When Hf2 Mg1 O6 Zn1 [R3, rhombohedral] (6 GPa) is calculated with r²SCAN (remark: doubtful), the cell parameter a is 5.260 Å, the cell parameter along the c axis is 13.83 Å, the nearest-neighbor distance averaged over all atoms is 2.011 Å and the mean distance d_avg of the 6 nearest atoms from the Hf site is 2.074 Å.

When Bi1 Cu1 O2 [P4mm, tetragonal] is calculated with PBEsol, the cell parameter a is 4.020 Å, the cell parameter along the c axis is 3.460 Å, the ρ is 9.045 g cm⁻³, the nearest-neighbor distance averaged over all atoms is 2.104 Å, the minimum first-shell coordination distance d_min of O is 2.035 Å and the maximum distance from O to its first-shell neighbors is 2.035 Å.

We ran PBE on NiAg2Hg [C2/m] (+0.8% biaxial strain in the (100) plane) and found that its cell parameter a is 9.906 Å, its b-axis length is 3.008 Å, its cell parameter along the c axis is 4.778 Å, its ρ is 11.54 g cm⁻³, its nearest-neighbor distance averaged over all atoms is 2.745 Å and its minimum first-shell coordination distance d_min of Hg is 2.823 Å.

We ran PBEsol on Ru2Ir5Co5 [P3m1] and found that its cell parameter a is 2.657 Å, its cell parameter along the c axis is 24.72 Å, its ρ is 16.02 g cm⁻³, its nearest-neighbor distance averaged over all atoms is 2.526 Å, its minimum first-shell coordination distance d_min of Ir is 2.550 Å and its maximum distance from Ir to its first-shell neighbors is 2.718 Å.